Simulation summary

Within optB88-vdW//rev-vdW-DF2, CH2CCH adsorbed on Mo/N-terminated β-Mo2N(001) (remark: the same calculation in rev-vdW-DF2 missed its lab check) is found to have an energy of formation from CH4(g) and H2(g) of 2.21 eV. Within HSE06 (relaxed in HSE06), substitutional N at the O site in a-InGaZnO with In:Ga:Zn = 3:2:1 (relative to half a molecule each of N2 and O2, electron chemical potential at the CBM, O site with original nearest neighbours Ga at 1.85, 1.97 Å and In at 2.25, 2.63 Å) (remark: a learned potential made the glass; not checked against measurements, and a related check on crystals missed; one site in one model; includes a lasting rearrangement of the glass) is found to have an E_form, charge state -1 of 3.24 eV. BN adsorbed on the Ru (10-15) facet was studied in rev-vdW-DF2 (remark: this method missed its lab check), where its energy of formation from BH3(g), NH3(g) and H2(g) equals -2.31 eV. amorphous indium gallium oxide (1:5 In:Ga) with one O replaced by N (O site with Ga nearest neighbors at 1.89, 1.93, 2.06 and 2.28 Å before doping, EC − EF = 0, energies referred to ½N2 and ½O2) was studied in HSE06 (relaxed in HSE06) (remark: a learned potential made the glass; not checked against measurements, and a related check on crystals missed; one site in one model), where its E_form, charge state 0 equals 5.05 eV and its E_form, charge state -1 equals 3.63 eV. Within RPBE//rev-vdW-DF2, AlClI3 adsorbed on Al/Co-terminated CoAl(110) (remark: the same calculation in rev-vdW-DF2 missed its lab check; some starts fell apart, so it may be short-lived) is found to have an energy of formation from Al(s), HCl(g), HI(g) and H2(g) of -4.92 eV. N on O's site in amorphous In-Zn oxide (In:Zn = 1:2) (at an O site originally bonded to Zn at 2.02 Å, Zn at 2.04 Å, In at 2.09 Å, In at 2.16 Å, Fermi level at the conduction band minimum, against ½N2 and ½O2) was studied in r²SCAN (remark: a learned potential made the glass; not checked against measurements, and a related check on crystals missed; one site in one model; in a larger cell the conduction band may take its electrons), where its E_form, charge state -1 equals 4.57 eV. Within RPBE//rev-vdW-DF2, atomic Ni adsorbed on Ni-terminated δ-Ni2Si(100) (axes b < a < c) (remark: the same calculation in rev-vdW-DF2 missed its lab check) is found to have a formation energy with respect to Ni(s) of -0.08 eV. substitutional N at the O site in a-InGaZnO with In:Ga:Zn = 5:1:6 (O site with In nearest neighbors at 1.99, 2.19, 2.20 and 2.24 Å before doping, EC − EF = 0, energies referred to ½N2 and ½O2) was studied in DD-PBE0 (remark: a learned potential made the glass; not checked against measurements, and a related check on crystals missed; one site in one model), where its E_form, charge state +1 equals 5.73 eV and its E_form, charge state -1 equals 3.09 eV.